Simulation summary

[DFT-PBEsol] monoclinic hafnium zirconium titanium oxide HfZrTi2O8 in Pm, In substituting for Ti (InTi) (site 2 of 2), 1 out of 4: total magnetic moment per cell = 1 μB, largest single-site spin moment (m_max) = 0.135 μB
[r2SCAN+D3(BJ)-ATM] orthorhombic La2Cl3I3 in Amm2, neutral La self-interstitial (La_i), supercell size: 24 atoms: total magnetic moment per cell = 1.006 μB, largest single-site spin moment (m_max) = 0.199 μB
[DFT-PBEsol] CdNiO2 in R-3m, neutral O vacancy, 32-atom cell (remark: doubtful: the moment doesn't fit the electron count, so bands are partly filled on this k-mesh): total magnetic moment per cell = 0.844 μB, largest single-site spin moment (m_max) = 1.464 μB
[DFT-PBE] Al2GaP3 in P3m1, Si substituting for Al (site 2 of 2), 1 in 8 (remark: doubtful): total magnetic moment per cell = 0.443 μB, largest single-site spin moment (m_max) = 0.045 μB
[PBE+D3(BJ)] rock-salt NaI, neutral I vacancy defect (VI), supercell size: 32 atoms: total magnetic moment per cell = 1 μB, largest single-site spin moment (m_max) = 0.022 μB
[DFT-PBEsol] orthorhombic GeTi2VO8 in Cmm2, neutral Ge-on-Ti antisite defect (Ge_Ti) (site 2 of 2), supercell size: 24 atoms: total magnetic moment per cell = 1.992 μB, largest single-site spin moment (m_max) = 0.890 μB
[DFT-PBEsol] orthorhombic HfGe3O8 in Cmmm, N substituting for O (NO) (site 1 of 3), 6.25% N doping: total magnetic moment per cell = 1 μB, largest single-site spin moment (m_max) = 0.659 μB
[DFT-PBEsol] trigonal Al5GaN4P2 in P31m, Pb substituting for Al (PbAl) (3-fold site), 20% Pb doping (remark: doubtful): total magnetic moment per cell = 0.134 μB, largest single-site spin moment (m_max) = 0.022 μB
[PBE+U] Zn2Mn3O8 in P63mc, Cu substituting for Zn (6-fold site), 1 in 4 (remark: doubtful): total magnetic moment per cell = 17 μB, largest single-site spin moment (m_max) = 3.175 μB
[DFT (LDA)] rhombohedral CdZnSeTe in R3m, Ga substituting for Zn (GaZn), 1 out of 7 (remark: doubtful: the moment doesn't fit the electron count, so bands are partly filled on this k-mesh): total magnetic moment per cell = 0.556 μB, largest single-site spin moment (m_max) = 0.098 μB
[DFT-r2SCAN] monoclinic indium aluminum oxide InAl3O6 in Cm, neutral Al vacancy defect (VAl) (site 1 of 3), supercell size: 30 atoms: total magnetic moment per cell = 3 μB, largest single-site spin moment (m_max) = 0.614 μB
[DFT (LDA)] cubic cesium potassium manganese hydride CsKMnH6 in F-43m, Cr substituting for Mn (CrMn), 1 out of 4: total magnetic moment per cell = 11 μB, largest single-site spin moment (m_max) = 2.856 μB
[PBE+D3] Ga4Se3S, neutral Se-on-Ga antisite defect (SeGa) (site 4 of 4) in a sheet, supercell size: 32 atoms: total magnetic moment per cell = 1 μB, largest single-site spin moment (m_max) = 0.197 μB
[PBE+D3(BJ)] trigonal Mo2S3Se in P3m1, neutral Mo vacancy defect (VMo) (next to 6 S), supercell size: 24 atoms (remark: doubtful: the moment doesn't fit the electron count, so bands are partly filled on this k-mesh): total magnetic moment per cell = 1.811 μB, largest single-site spin moment (m_max) = 0.249 μB
[rSCAN] β-Si3N4 in P63/m, C substituting for N (CN) (site 2 of 2), 1 out of 16: total magnetic moment per cell = 1 μB, largest single-site spin moment (m_max) = 0.394 μB
[RPBE] t-ZrO2, Cu substituting for Zr (CuZr), 1 out of 8: total magnetic moment per cell = 1 μB, largest single-site spin moment (m_max) = 0.356 μB